Simulation summary

formula, symmetry, case, theory, remark, result
alpha-RuP4, P21/c, "(010) surface, 7.0 Å film", hybrid DFT (HSE06), -, CBM depth below vacuum 4.82 eV
InAl5As6, "C2, No. 5", "(100) facet, 6.1 Å film", DFT (r2SCAN), -, calculated smallest valence-to-conduction band gap at the same k-point 0.819 eV
MgSc3In, "Cmcm, No. 63", -, vdW-DF-cx, -, electronic density of states near the Fermi level (within about 0.2 eV) 1.232 states/eV per atom
Ca2Pd6Si, "R-3m, No. 166", "(0001) facet, 10.1 Å film", DFT-PBEsol, -, electronic density of states near the Fermi level (within about 0.2 eV) 0.318 states/eV per atom
MnZn3Te4, "P-42m, No. 111", -, DFT-PBEsol, -, lattice parameter a 6.103 angstrom; unit-cell edge length c 6.080 angstrom
V12Ga3Sn, "Pmmm, No. 47", -, DFT (r2SCAN), -, electronic density of states near the Fermi level (within about 0.4 eV) 1.282 states/eV per atom
Ag2CuSn, "Pmmn, No. 59", "(100) facet, 6.9 Å film", DFT (r2SCAN), -, specific surface energy 0.77 J/m²
Au5Ag6Cu, Immm, "(001) surface, 6.0 Å film", DFT-PBEsol, -, specific surface energy 1.15 J/m²
MnAgAl2, P4/mmm, "(110) surface, 7.9 Å film", hybrid DFT (HSE06), -, workfunction 4.54 eV
WFe2Ni, "I-4m2, No. 119", -, DFT-PBEsol, -, formation enthalpy -0.02 eV atom⁻¹
Zr2PdAl, "P4/mmm, No. 123", "Hf_Zr, 1 in 16", optB88-vdW, doubtful: it includes the strain energy of another functional's geometry, substitution energy 0.12 eV
Ni3Cu4, "I4/mmm, No. 139", "V_Cu^{0} (site 2 of 2), 35-atom cell", DFT (r2SCAN), doubtful, spin polarization near EF -42.36 %; net spin magnetisation per cell 7.252 Bohr magnetons
Sc2InSe, "R-3m, No. 166", "Ge_In, 1 in 7", PET-OMat-S (machine-learned potential), -, substitution energy -0.67 eV
Rh2In9, "P21/c, No. 14", "Pt_Rh, 1 in 8", SOGGA, -, electronic density of states near the Fermi level (within about 0.4 eV) 0.350 states/eV per atom
ScHfCu, "I4mm, No. 107", "(110) facet, 11.1 Å film", r2SCAN+SOC, -, workfunction 3.42 eV
TiNb2Ga2, "P4/mbm, No. 127", "(101) facet, 12.4 Å film", mBEEF, -, electronic density of states near the Fermi level (within about 0.2 eV) 0.768 states/eV per atom